DFT results

* Ge/Zn0.5Cd0.25Mg0.25S0.6875Se0.3125 heterostructure, strained to Ge (110): HSE06 with spin–orbit coupling barrier height for holes going from Ge to Zn0.5Cd0.25Mg0.25S0.6875Se0.3125 2.064 eV, calculated Eg(Ge) 0.716 eV, calculated Eg(Zn0.5Cd0.25Mg0.25S0.6875Se0.3125) 2.770 eV
* cubic AlP(110) on top of tetragonal BaSrTi2O6(100) [perovskite (110)]: r2SCAN+rVV10 work of separation 1.56 J m-2, shortest interatomic distance across the interface 1.82 Å, interface dipole 2.20 eV
* rhombohedral YOF(0001)/trigonal SrZn2As2(0001): r2SCAN+rVV10 with HSE06 band edges barrier height for holes going from YOF to SrZn2As2 -3.50 eV, barrier height for electrons going from SrZn2As2 to YOF 2.07 eV
* ZrZn2/4H-SiC(0001) stack: r2SCAN γ_int 1.26 J m-2
* crystalline W3ZrN4/a-Al2O3 stack, with 2 O/nm² at the interface: r2SCAN with HSE06 band edges (remark: a learned potential made the glass; doubtful) p-type Schottky barrier height 3.141 eV
* In0.125Al0.125Ga0.75As/In0.4375Al0.5625As0.0625P0.9375 on GaAs(001): HSE06 with spin–orbit coupling barrier height for electrons going from In0.125Al0.125Ga0.75As to In0.4375Al0.5625As0.0625P0.9375 0.150 eV, barrier height for holes going from In0.125Al0.125Ga0.75As to In0.4375Al0.5625As0.0625P0.9375 0.718 eV, calculated Eg(In0.125Al0.125Ga0.75As) 1.280 eV, calculated Eg(In0.4375Al0.5625As0.0625P0.9375) 2.147 eV
* P42/mnm NiF2(100) on I41/amd TiO2(101): r2SCAN+rVV10 with HSE06 band edges barrier height for holes going from NiF2 to TiO2 -0.33 eV, barrier height for electrons going from TiO2 to NiF2 2.06 eV
* amorphous In0.7Ti0.3O1.65 on GaN: r2SCAN with hybrid band edges (remark: a learned potential made the glass; this method failed a lab check: barrier for electrons) conduction band discontinuity (In0.7Ti0.3O1.65 minus GaN) -0.635 eV
* hexagonal TaB2(10-12) on top of cubic CdTe(110): r2SCAN+rVV10 shortest interatomic distance across the interface 2.33 Å, interface dipole -0.02 eV
* β-Al0.25In0.25Ga1.5O3/β-In0.25Ga1.75O3 heterostructure, strained to β-Ga2O3 (−201): a dielectric-dependent hybrid with spin–orbit coupling barrier height for electrons going from β-Al0.25In0.25Ga1.5O3 to β-In0.25Ga1.75O3 -0.155 eV, calculated Eg(β-Al0.25In0.25Ga1.5O3) 5.051 eV, calculated Eg(β-In0.25Ga1.75O3) 4.871 eV
* Al0.1875Ga0.8125Sb/InAs0.875Sb0.125 heterostructure, strained to Al0.125Ga0.875Sb (001): HSE06 with spin–orbit coupling barrier height for electrons going from Al0.1875Ga0.8125Sb to InAs0.875Sb0.125 -1.004 eV, barrier height for holes going from Al0.1875Ga0.8125Sb to InAs0.875Sb0.125 0.344 eV, calculated Eg(Al0.1875Ga0.8125Sb) 0.794 eV, calculated Eg(InAs0.875Sb0.125) 0.134 eV
* largely disordered AlPt/a-ZrO2 stack, with 2 O/nm² at the interface: r2SCAN (remark: a learned potential made the glass) metal work function after separation from the dielectric 4.721 eV, W_sep (unrelaxed) 3.457 J m-2
* TaN(10-10) [P-62m] on top of orthorhombic BaSi2O5(100): r2SCAN+rVV10 (remark: this method failed a lab check: work of separation) work of separation 1.05 J m-2
* Ta3Fe/a-ZrO2 stack: r2SCAN (remark: a learned potential made the glass; this method failed a lab check: effective work function on HfO₂) eWF 3.899 eV
* Hf5Sn3/GaAs(001) stack: r2SCAN γ_int 0.01 J m-2
* hexagonal SrAgP(0001) on top of hexagonal Nd2O3(01-11): r2SCAN+rVV10 work of separation 0.54 J m-2, shortest interatomic distance across the interface 2.54 Å, interface dipole -0.35 eV